## the reaction CH3NH2* → CH2NH2* + H* on Si-terminated HfSi(210) (axes b < c < a)
rev-vdW-DF2 results
remark: this method missed its lab check
activation barrier relative to the adsorbed reactant: 1.29 eV
saddle-point energy with respect to the gaseous reactant: -0.20 eV

## the reaction Ti(NH3)* → Ti* + NH3* on N/Ti-terminated TiN(100)
optB88-vdW//rev-vdW-DF2 results
remark: the same calculation in rev-vdW-DF2 missed its lab check
activation barrier relative to the adsorbed reactant: 0.55 eV

## the reaction CHC* → CH* + C* on Ru(10-11)
rev-vdW-DF2 results
remark: this method missed its lab check
activation barrier relative to the adsorbed reactant: 0.52 eV

## the reaction SiBrCH3* → SiCH3* + Br* on Si-terminated tetragonal MoSi2(112)
rev-vdW-DF2 results
remark: this method missed its lab check
activation barrier relative to the adsorbed reactant: 0.20 eV

## MoF5* → MoF4* + F* on Mo(321)
RPBE//rev-vdW-DF2 results
remark: it probably has a faster way to split
activation barrier relative to the adsorbed reactant: 0.02 eV
saddle-point energy with respect to the gaseous reactant: -3.23 eV

## surface decomposition of CNH2* to CNH* + H* on the Al termination of Al3Ta(110)
rev-vdW-DF2 results
remark: this method missed its lab check
activation barrier relative to the adsorbed reactant: 1.19 eV

## elementary step AlFI3* → AlFI2* + I* at the Al/Ir-terminated (110) surface of IrAl
r2SCAN+rVV10//rev-vdW-DF2 results
remark: the same calculation in rev-vdW-DF2 missed its lab check; a bond is so stretched that an adsorbate may be little more than its pieces; the saddle has no imaginary mode on a rigid slab; the barrier may be too low, as DFT didn't follow the whole path
activation barrier relative to the adsorbed reactant: 0.06 eV

## reaction chd* → cyclo[CH2CHCHCHCHCH]* + H* on Ru/Si-terminated CsCl-type RuSi(110), chd: 1,3-cyclohexadiene
r2SCAN+rVV10//rev-vdW-DF2 results
remark: the same calculation in rev-vdW-DF2 missed its lab check
activation barrier relative to the adsorbed reactant: 0.97 eV
saddle-point energy with respect to the gaseous reactant: -0.70 eV